First-principles data

| Compound | Symmetry | System | Method | Density of states within about 0.4 eV of the Fermi level [states/eV per atom] |
|---|---|---|---|---|
| Re3O4 | R-3m | at 3 GPa | DFT (PBE) | 0.441 |